Calculated properties

- orthorhombic LiMg3La2Pd4 (C222, no. 21): r²SCAN mean distance from Li to its 8 nearest neighbours 2.805 Å